{"formula": "trigonal SrInAlGe2", "sg": "P3m1", "xc": "r2SCAN meta-GGA", "plasma frequency [eV]": 1.25, "rms Fermi velocity [×10⁵ m/s]": 4.69, "resistivity times mean free path [×10⁻¹⁶ Ω m²]": 169, "lowest plasma frequency [eV]": 0.82, "highest plasma frequency [eV]": 1.42, "resistivity times mean free path along best axis [×10⁻¹⁶ Ω m²]": 141}
{"formula": "rhombohedral Sc4MgRhIr2", "sg": "R-3m", "xc": "r2SCAN meta-GGA", "plasma frequency [eV]": 3.58, "rms Fermi velocity [×10⁵ m/s]": 5.31, "resistivity times mean free path [×10⁻¹⁶ Ω m²]": 20.8, "lowest plasma frequency [eV]": 3.30, "highest plasma frequency [eV]": 3.71, "resistivity times mean free path along best axis [×10⁻¹⁶ Ω m²]": 19.8}
{"formula": "cubic Ba4MnPa3O12", "sg": "Im-3m", "xc": "r2SCAN meta-GGA", "plasma frequency [eV]": 0.60, "rms Fermi velocity [×10⁵ m/s]": 0.51, "resistivity times mean free path [×10⁻¹⁶ Ω m²]": 75.5, "spin polarisation of current [%]": 100}
{"formula": "hexagonal Sc3Pt3Al2", "sg": "P63/mcm", "xc": "r2SCAN meta-GGA", "plasma frequency [eV]": 3.57, "rms Fermi velocity [×10⁵ m/s]": 3.87, "resistivity times mean free path [×10⁻¹⁶ Ω m²]": 16.3, "lowest plasma frequency [eV]": 3.53, "highest plasma frequency [eV]": 3.65, "resistivity times mean free path along best axis [×10⁻¹⁶ Ω m²]": 15.0}
{"formula": "orthorhombic PtAu5", "sg": "Cmmm", "xc": "r2SCAN meta-GGA", "plasma frequency [eV]": 7.63, "rms Fermi velocity [×10⁵ m/s]": 11.4, "resistivity times mean free path [×10⁻¹⁶ Ω m²]": 9.75, "lowest plasma frequency [eV]": 7.40, "highest plasma frequency [eV]": 7.86, "resistivity times mean free path along best axis [×10⁻¹⁶ Ω m²]": 9.08}
{"formula": "tetragonal Lu2Ru3Si5", "sg": "P4/mnc", "xc": "r2SCAN meta-GGA", "plasma frequency [eV]": 1.78, "rms Fermi velocity [×10⁵ m/s]": 3.04, "resistivity times mean free path [×10⁻¹⁶ Ω m²]": 49.8, "lowest plasma frequency [eV]": 1.41, "highest plasma frequency [eV]": 2.34, "resistivity times mean free path along best axis [×10⁻¹⁶ Ω m²]": 30.8}
{"formula": "monoclinic La4GeAs2Te", "sg": "P2/m", "xc": "r2SCAN+rVV10", "plasma frequency [eV]": 1.48, "rms Fermi velocity [×10⁵ m/s]": 4.22, "resistivity times mean free path [×10⁻¹⁶ Ω m²]": 104, "lowest plasma frequency [eV]": 1.24, "highest plasma frequency [eV]": 1.58, "resistivity times mean free path along best axis [×10⁻¹⁶ Ω m²]": 82.8}
{"formula": "cubic GaCr2Se4", "sg": "Fd-3m", "xc": "r2SCAN meta-GGA", "plasma frequency [eV]": 2.31, "rms Fermi velocity [×10⁵ m/s]": 3.99, "resistivity times mean free path [×10⁻¹⁶ Ω m²]": 39.3, "spin polarisation of current [%]": 28}
{"formula": "trigonal Ba2Ni3", "sg": "P-3m1", "xc": "r2SCAN+rVV10", "plasma frequency [eV]": 2.70, "rms Fermi velocity [×10⁵ m/s]": 3.17, "resistivity times mean free path [×10⁻¹⁶ Ω m²]": 24.7, "lowest plasma frequency [eV]": 1.99, "highest plasma frequency [eV]": 2.99, "resistivity times mean free path along best axis [×10⁻¹⁶ Ω m²]": 20.3}
{"formula": "tetragonal SrCaIr2N2", "sg": "P-4m2", "xc": "r2SCAN meta-GGA", "plasma frequency [eV]": 5.69, "rms Fermi velocity [×10⁵ m/s]": 9.16, "resistivity times mean free path [×10⁻¹⁶ Ω m²]": 14.0, "lowest plasma frequency [eV]": 1.46, "highest plasma frequency [eV]": 6.89, "resistivity times mean free path along best axis [×10⁻¹⁶ Ω m²]": 9.63}
{"formula": "orthorhombic Sc2NiSe", "sg": "Cmcm", "xc": "r2SCAN meta-GGA", "plasma frequency [eV]": 2.85, "rms Fermi velocity [×10⁵ m/s]": 2.75, "resistivity times mean free path [×10⁻¹⁶ Ω m²]": 18.1, "lowest plasma frequency [eV]": 1.40, "highest plasma frequency [eV]": 3.66, "resistivity times mean free path along best axis [×10⁻¹⁶ Ω m²]": 11.2}
{"formula": "Sc6CoSb2", "sg": "P-62m", "xc": "r2SCAN meta-GGA", "plasma frequency [eV]": 2.02, "rms Fermi velocity [×10⁵ m/s]": 2.40, "resistivity times mean free path [×10⁻¹⁶ Ω m²]": 31.2, "lowest plasma frequency [eV]": 1.51, "highest plasma frequency [eV]": 2.77, "resistivity times mean free path along best axis [×10⁻¹⁶ Ω m²]": 17.2}
{"formula": "orthorhombic HfZr2NiIr2Ga3", "sg": "Amm2", "xc": "r2SCAN meta-GGA", "plasma frequency [eV]": 1.96, "rms Fermi velocity [×10⁵ m/s]": 2.50, "resistivity times mean free path [×10⁻¹⁶ Ω m²]": 39.6, "lowest plasma frequency [eV]": 0.91, "highest plasma frequency [eV]": 3.09, "resistivity times mean free path along best axis [×10⁻¹⁶ Ω m²]": 18.0}
{"formula": "Fe2Pd9Zn", "sg": "P4/mmm", "xc": "r2SCAN meta-GGA", "plasma frequency [eV]": 4.50, "rms Fermi velocity [×10⁵ m/s]": 3.88, "resistivity times mean free path [×10⁻¹⁶ Ω m²]": 12.2, "lowest plasma frequency [eV]": 4.28, "highest plasma frequency [eV]": 4.61, "resistivity times mean free path along best axis [×10⁻¹⁶ Ω m²]": 11.4}
{"formula": "tetragonal NbVCo2", "sg": "P4/mmm", "xc": "r2SCAN meta-GGA", "plasma frequency [eV]": 3.93, "rms Fermi velocity [×10⁵ m/s]": 4.19, "resistivity times mean free path [×10⁻¹⁶ Ω m²]": 14.4, "lowest plasma frequency [eV]": 3.92, "highest plasma frequency [eV]": 3.94, "resistivity times mean free path along best axis [×10⁻¹⁶ Ω m²]": 14.2}
{"formula": "Mg2Ni3In2", "sg": "R3m", "xc": "r2SCAN meta-GGA", "plasma frequency [eV]": 4.81, "rms Fermi velocity [×10⁵ m/s]": 6.55, "resistivity times mean free path [×10⁻¹⁶ Ω m²]": 14.3, "lowest plasma frequency [eV]": 3.77, "highest plasma frequency [eV]": 5.26, "resistivity times mean free path along best axis [×10⁻¹⁶ Ω m²]": 12.0}
{"formula": "hexagonal titanium arsenide", "sg": "P63/mmc", "xc": "r2SCAN meta-GGA", "plasma frequency [eV]": 2.51, "rms Fermi velocity [×10⁵ m/s]": 2.97, "resistivity times mean free path [×10⁻¹⁶ Ω m²]": 24.9, "lowest plasma frequency [eV]": 2.09, "highest plasma frequency [eV]": 2.70, "resistivity times mean free path along best axis [×10⁻¹⁶ Ω m²]": 22.9}
{"formula": "tetragonal Ti4Bi2P", "sg": "I4/mcm", "xc": "r2SCAN meta-GGA", "plasma frequency [eV]": 2.26, "rms Fermi velocity [×10⁵ m/s]": 2.21, "resistivity times mean free path [×10⁻¹⁶ Ω m²]": 23.5, "lowest plasma frequency [eV]": 1.92, "highest plasma frequency [eV]": 2.81, "resistivity times mean free path along best axis [×10⁻¹⁶ Ω m²]": 16.0}
{"formula": "tetragonal Mn2Fe4Al2C", "sg": "P4/mmm", "xc": "r2SCAN meta-GGA", "plasma frequency [eV]": 4.06, "rms Fermi velocity [×10⁵ m/s]": 3.26, "resistivity times mean free path [×10⁻¹⁶ Ω m²]": 12.0, "lowest plasma frequency [eV]": 3.44, "highest plasma frequency [eV]": 4.33, "resistivity times mean free path along best axis [×10⁻¹⁶ Ω m²]": 11.1}
{"formula": "tetragonal VMo7", "sg": "P4/mmm", "xc": "r2SCAN meta-GGA", "plasma frequency [eV]": 7.04, "rms Fermi velocity [×10⁵ m/s]": 7.58, "resistivity times mean free path [×10⁻¹⁶ Ω m²]": 8.19, "lowest plasma frequency [eV]": 6.94, "highest plasma frequency [eV]": 7.09, "resistivity times mean free path along best axis [×10⁻¹⁶ Ω m²]": 8.08}
{"formula": "hexagonal LaIr3Si2", "sg": "P6/mmm", "xc": "r2SCAN meta-GGA", "plasma frequency [eV]": 5.43, "rms Fermi velocity [×10⁵ m/s]": 8.15, "resistivity times mean free path [×10⁻¹⁶ Ω m²]": 14.7, "lowest plasma frequency [eV]": 3.31, "highest plasma frequency [eV]": 8.15, "resistivity times mean free path along best axis [×10⁻¹⁶ Ω m²]": 7.27}
{"formula": "Cs2CrPu2Se6", "sg": "C2/m", "xc": "r2SCAN+rVV10", "plasma frequency [eV]": 0.43, "rms Fermi velocity [×10⁵ m/s]": 0.58, "resistivity times mean free path [×10⁻¹⁶ Ω m²]": 223, "lowest plasma frequency [eV]": 0.06, "highest plasma frequency [eV]": 0.71, "resistivity times mean free path along best axis [×10⁻¹⁶ Ω m²]": 89.9}
{"formula": "orthorhombic ScTa2Ru5B2", "sg": "Cmmm", "xc": "r2SCAN meta-GGA", "plasma frequency [eV]": 2.49, "rms Fermi velocity [×10⁵ m/s]": 3.07, "resistivity times mean free path [×10⁻¹⁶ Ω m²]": 26.4, "lowest plasma frequency [eV]": 2.23, "highest plasma frequency [eV]": 2.90, "resistivity times mean free path along best axis [×10⁻¹⁶ Ω m²]": 19.0}
{"formula": "tetragonal Sc2Ni4AlSi3", "sg": "P-4m2", "xc": "r2SCAN meta-GGA", "plasma frequency [eV]": 4.68, "rms Fermi velocity [×10⁵ m/s]": 4.59, "resistivity times mean free path [×10⁻¹⁶ Ω m²]": 10.7, "lowest plasma frequency [eV]": 3.98, "highest plasma frequency [eV]": 4.99, "resistivity times mean free path along best axis [×10⁻¹⁶ Ω m²]": 9.19}
{"formula": "tetragonal Ni2AuZn4", "sg": "I4/mmm", "xc": "r2SCAN meta-GGA", "plasma frequency [eV]": 5.61, "rms Fermi velocity [×10⁵ m/s]": 6.92, "resistivity times mean free path [×10⁻¹⁶ Ω m²]": 11.5, "lowest plasma frequency [eV]": 4.18, "highest plasma frequency [eV]": 6.20, "resistivity times mean free path along best axis [×10⁻¹⁶ Ω m²]": 9.69}
{"formula": "tetragonal MnRh6Ga", "sg": "P4/mmm", "xc": "r2SCAN meta-GGA", "plasma frequency [eV]": 3.83, "rms Fermi velocity [×10⁵ m/s]": 3.27, "resistivity times mean free path [×10⁻¹⁶ Ω m²]": 12.3, "lowest plasma frequency [eV]": 3.70, "highest plasma frequency [eV]": 3.90, "resistivity times mean free path along best axis [×10⁻¹⁶ Ω m²]": 12.0}
{"formula": "orthorhombic WRuRhIr", "sg": "Pmmm", "xc": "r2SCAN meta-GGA", "plasma frequency [eV]": 5.76, "rms Fermi velocity [×10⁵ m/s]": 6.77, "resistivity times mean free path [×10⁻¹⁶ Ω m²]": 10.7, "lowest plasma frequency [eV]": 5.51, "highest plasma frequency [eV]": 6.14, "resistivity times mean free path along best axis [×10⁻¹⁶ Ω m²]": 9.55}
{"formula": "orthorhombic Mg2Pt5Ga", "sg": "Pbam", "xc": "r2SCAN meta-GGA", "plasma frequency [eV]": 3.64, "rms Fermi velocity [×10⁵ m/s]": 4.40, "resistivity times mean free path [×10⁻¹⁶ Ω m²]": 18.7, "lowest plasma frequency [eV]": 3.48, "highest plasma frequency [eV]": 3.83, "resistivity times mean free path along best axis [×10⁻¹⁶ Ω m²]": 18.5}
{"formula": "orthorhombic CrFe4", "sg": "Fmmm", "xc": "r2SCAN meta-GGA", "plasma frequency [eV]": 5.21, "rms Fermi velocity [×10⁵ m/s]": 4.20, "resistivity times mean free path [×10⁻¹⁶ Ω m²]": 8.91, "lowest plasma frequency [eV]": 4.31, "highest plasma frequency [eV]": 5.79, "resistivity times mean free path along best axis [×10⁻¹⁶ Ω m²]": 6.71}
{"formula": "tetragonal Hf4GeSi", "sg": "I422", "xc": "r2SCAN meta-GGA", "plasma frequency [eV]": 3.65, "rms Fermi velocity [×10⁵ m/s]": 4.89, "resistivity times mean free path [×10⁻¹⁶ Ω m²]": 20.0, "lowest plasma frequency [eV]": 2.84, "highest plasma frequency [eV]": 4.88, "resistivity times mean free path along best axis [×10⁻¹⁶ Ω m²]": 11.7}
{"formula": "tetragonal ZrCu4", "sg": "I4/m", "xc": "r2SCAN meta-GGA", "plasma frequency [eV]": 3.92, "rms Fermi velocity [×10⁵ m/s]": 4.19, "resistivity times mean free path [×10⁻¹⁶ Ω m²]": 15.2, "lowest plasma frequency [eV]": 3.54, "highest plasma frequency [eV]": 4.58, "resistivity times mean free path along best axis [×10⁻¹⁶ Ω m²]": 11.3}
{"formula": "tetragonal VIr2Pt", "sg": "P4/mmm", "xc": "r2SCAN meta-GGA", "plasma frequency [eV]": 5.98, "rms Fermi velocity [×10⁵ m/s]": 5.34, "resistivity times mean free path [×10⁻¹⁶ Ω m²]": 8.05, "lowest plasma frequency [eV]": 5.98, "highest plasma frequency [eV]": 5.99, "resistivity times mean free path along best axis [×10⁻¹⁶ Ω m²]": 7.94}